With r²SCAN, we obtain for YZn2Al [Cmcm] a ΔEf of -0.5 eV per atom.

With LDA, we obtain for trigonal MoVP₂ [P-3m1] (remark: doubtful: it includes the strain energy of another functional's geometry) a ΔEf of -0.8 eV per atom.

Calculations on tetragonal GaMnGe [P4/nmm] (ferromagnetic order) with r2SCAN-L (remark: doubtful: it includes the strain energy of another functional's geometry) yield a ΔEf of -0.1 eV per atom.

Calculations on rhombohedral SnZrMg₂O₆ [R3] with MACE-MPA-0 (machine-learned potential) yield a ΔEf of -2.7 eV per atom.

With LDA, we obtain for monoclinic ordered TiSi₀.₅Ge₀.₅ [C2/m] (remark: doubtful: it includes the strain energy of another functional's geometry) a ΔEf of -0.6 eV per atom.

Calculations on monoclinic In₆BiNi₂Pd [Pm] with r²SCAN yield a ΔEf of -0.1 eV per atom.

Calculations on LuCuO2 [P63/mmc] with MACE-MPA-0 (machine-learned potential) yield a ΔEf of -2.6 eV per atom.

Calculations on orthorhombic Bi₂CdSr₂ [Cmc2₁] with BLYP (remark: doubtful: it includes the strain energy of another functional's geometry) yield a ΔEf of -0.8 eV per atom.

With r²SCAN, we obtain for orthorhombic CdPbSe₂ [Pmc2₁] a ΔEf of -0.6 eV per atom.

With PET-OMat-S (machine-learned potential), we obtain for rhombohedral B₂Al₅As₄Bi₃ [R3m] a ΔEf of 0.1 eV per atom.

With RPA@r2SCAN, we obtain for ZrPtSi [P63mc] a ΔEf of -1.1 eV per atom.

Calculations on rhombohedral ZnCd₆S₂Se₅ [R3m] with PBEsol yield a ΔEf of -0.6 eV per atom.